Calculations on cubic LaRh4Bi12 in Im-3, #204 with r²SCAN+rVV10 yield a La 5d PDOS at EF (states/eV/La atom) of 1.00, a La 4f PDOS at EF (states/eV/La atom) of 0.19, a Rh 4d PDOS at EF (states/eV/Rh atom) of 0.70, a Bi 6s PDOS at EF (states/eV/Bi atom) of 0.083 and a Bi 6p PDOS at EF (states/eV/Bi atom) of 0.35. Calculations on orthorhombic ScCoIr in Imma, #74 with r²SCAN yield a Sc 3d PDOS at EF (states/eV/Sc atom) of 0.35, a Co 3d PDOS at EF (states/eV/Co atom) of 0.79 and an Ir 5d PDOS at EF (states/eV/Ir atom) of 0.42. With r²SCAN, we obtain for La2Ni4PdSb3 in P-4m2 a La 5d PDOS at EF (states/eV/La atom) of 0.59, a La 4f PDOS at EF (states/eV/La atom) of 0.091, a Ni 3d PDOS at EF (states/eV/Ni atom) of 0.73, a Pd 4d PDOS at EF (states/eV/Pd atom) of 0.39, a Sb 5s PDOS at EF (states/eV/Sb atom) of 0.021 and a Sb 5p PDOS at EF (states/eV/Sb atom) of 0.38. Calculations on monoclinic Sn6Se5S in C2/m, #12 with r²SCAN+rVV10 yield a Sn 5s PDOS at EF (states/eV/Sn atom) of 0.001, a Sn 5p PDOS at EF (states/eV/Sn atom) of 0.002, a Se 4p PDOS at EF (states/eV/Se atom) of 0.001 and a S 3p PDOS at EF (states/eV/S atom) of 0.001. Calculations on Hf2ZrFe9 in R-3m with r²SCAN yield a Hf 5d PDOS at EF (states/eV/Hf atom) of 0.33, a Zr 4d PDOS at EF (states/eV/Zr atom) of 0.37 and a Fe 3d PDOS at EF (states/eV/Fe atom) of 0.30. Calculations on rhombohedral Rb4KCe3Se8 in R-3m, #166 with r²SCAN+rVV10 yield a Ce 5d PDOS at EF (states/eV/Ce atom) of 0.006, a Ce 4f PDOS at EF (states/eV/Ce atom) of 5.00 and a Se 4p PDOS at EF (states/eV/Se atom) of 0.005. Calculations on orthorhombic VCr2Ru5 in Fmm2, #42 with r²SCAN yield a V 3d PDOS at EF (states/eV/V atom) of 0.95, a Cr 3d PDOS at EF (states/eV/Cr atom) of 0.70 and a Ru 4d PDOS at EF (states/eV/Ru atom) of 0.86. Calculations on NbFeB in Pnma with r²SCAN yield a Nb 4d PDOS at EF (states/eV/Nb atom) of 0.31, a Fe 3d PDOS at EF (states/eV/Fe atom) of 0.38 and a B 2p PDOS at EF (states/eV/B atom) of 0.093. Calculations on rhombohedral Pt5Cu3 in R-3m, #166 with r²SCAN yield a Pt 5d PDOS at EF (states/eV/Pt atom) of 0.62 and a Cu 3d PDOS at EF (states/eV/Cu atom) of 0.14. With r²SCAN, we obtain for rhombohedral BaPdZnAl in R3m, #160 a Ba 5d PDOS at EF (states/eV/Ba atom) of 1.09, a Pd 4d PDOS at EF (states/eV/Pd atom) of 0.23, a Zn 3d PDOS at EF (states/eV/Zn atom) of 0.013 and an Al 3p PDOS at EF (states/eV/Al atom) of 0.75. With r²SCAN, we obtain for monoclinic Nb3Te4 in C2/m, #12 a Nb 4d PDOS at EF (states/eV/Nb atom) of 0.29, a Te 5s PDOS at EF (states/eV/Te atom) of 0.004 and a Te 5p PDOS at EF (states/eV/Te atom) of 0.055. Calculations on orthorhombic SmNiGe in Pnma, #62 with r²SCAN yield a Sm 5d PDOS at EF (states/eV/Sm atom) of 0.61, a Ni 3d PDOS at EF (states/eV/Ni atom) of 0.83, a Ge 4s PDOS at EF (states/eV/Ge atom) of 0.025 and a Ge 4p PDOS at EF (states/eV/Ge atom) of 0.57.